First-principles data

| compound | method | remark | result |
|---|---|---|---|
| C49 ZrSi2 (010) deposited on cubic Bi4Si3O12 (100) | r²SCAN+rVV10 | - | shortest interatomic distance across the interface 2.01 Å; interfacial dipole -0.44 eV |
| CdTe (001)/ScAs interface | r2SCAN meta-GGA | - | specific interfacial energy -0.04 J/m^2 |
| InGaP2 (001)/LaSe interface | r²SCAN with HSE06 band edges | this method failed its lab check | electron barrier height 1.21 eV; hole barrier height 0.52 eV |
| BeTa on amorphous HfO2 | r2SCAN meta-GGA | a learned potential made the glass | work function of the metal surface exposed by separating the interface 4.052 eV; work of separation W_sep without relaxation 3.291 J/m^2 |
| cubic LaN (100) deposited on tetragonal AgTcO4 (001) | r²SCAN+rVV10 | - | separation work 1.42 J/m^2; shortest interatomic distance across the interface 2.45 Å; interfacial dipole -2.58 eV |
| Im-3m Nb(110) on F-43m GaN(110) | r²SCAN+rVV10 | this method failed a lab check: work of separation | separation work 3.70 J/m^2 |
| crystalline ZrC on amorphous ZrO2 with 4.5 O/nm² between them | r2SCAN meta-GGA | a learned potential made the glass; this method failed its lab check | Φm,eff 3.575 eV |
| crystalline TaN/a-ZrO2 interface, with 7 interfacial O atoms per nm² | r2SCAN meta-GGA | a learned potential made the glass; this method failed its lab check | Φm,eff 5.022 eV |
| rhombohedral Sb (0001) deposited on cubic Laves phase YNi2 (111) | r²SCAN+rVV10 | - | separation work 2.67 J/m^2; shortest interatomic distance across the interface 2.52 Å; interfacial contact potential 0.59 eV |
| CdSe (0001)/Ti3Pt interface | r2SCAN meta-GGA | - | specific interfacial energy -0.27 J/m^2 |
| Ti(0001) on ScN(001) (rock salt structure) | r²SCAN+rVV10 | this method failed its lab check | ideal work of separation (W_sep) 2.37 J/m^2; min(W_sep, 2γ_metal) 2.37 J/m^2; contact angle θ 91 deg |
| tetragonal HgCdTe2 (100) [zincblende (110)]/orthorhombic Ca3SiO (001) interface | r²SCAN+rVV10 with HSE06 band edges | - | valence band offset Ev(HgCdTe2) − Ev(Ca3SiO) -1.14 eV; conduction band offset Ec(HgCdTe2) − Ec(Ca3SiO) -1.27 eV |
| fcc Pd (111) deposited on cubic Y2Ti2O7 (110) | r²SCAN+rVV10 | - | shortest interatomic distance across the interface 2.05 Å; interfacial dipole 1.25 eV |
| Pm-3m SrTiO3(110) on R-3c PrAlO3(10-14) | r²SCAN+rVV10 | - | separation work 3.36 J/m^2; shortest interatomic distance across the interface 1.88 Å; interfacial dipole -0.27 eV |
| α-FeSi2 on Si(001), with segregated Mo | r²SCAN with HSE06 band edges | this method failed its lab check | electron barrier height 0.61 eV; hole barrier height 0.51 eV |
| rhombohedral KTbS2 (10-14)/rhombohedral TlBiS2 (10-14) interface | r²SCAN+rVV10 with HSE06 band edges | 4f levels left out | valence band offset Ev(KTbS2) − Ev(TlBiS2) -1.40 eV |